Computed values

Calculations on the K2MgSiO4 (221) surface (space group C222_1, No. 20) with r²SCAN yield a surface energy of 0.80 J/m². With r²SCAN+D4, we obtain for TeS2 (space group P212121) a ρ of 3.52 g/cm^3 and a decomposition energy (negative if stable) of 106 meV/atom. With r²SCAN, we obtain for TiTaMn4 (space group P6_3mc, No. 186) a bulk modulus B of 88 GPa. Calculations on AgNbSiS4 (space group R-3m, No. 166) with r²SCAN+rVV10 yield a cell volume per atom of 18.2 A^3/atom. Calculations on HgZn2In4Se9 (space group C2, No. 5) (light: sun, lifetime: 1, gap: G0W0, bands: semilocal) with G0W0@r²SCAN, with r²SCAN's spin-orbit correction yield a computed bandgap of the PV cell absorber of 1.80 eV. With r²SCAN, we obtain for MnAl3Ge (space group F-43m) (remark: the magnetic order is undecided) a highest magnetic moment on any atom of 2.66 μB, a saturation magnetization of 0.13 T, an unsigned degree of spin polarisation at E_F of 19 % and an E(lowest non-FM order) − E(FM) of -13 meV per magnetic atom. With r²SCAN+rVV10, we obtain for Cs4SnTe4 (space group I-42m, No. 121) an enthalpy of formation of -0.96 eV/atom. With r²SCAN, we obtain for GaNbO2 (space group P2_1/m, No. 11) an enthalpy of formation of -1.89 eV/atom.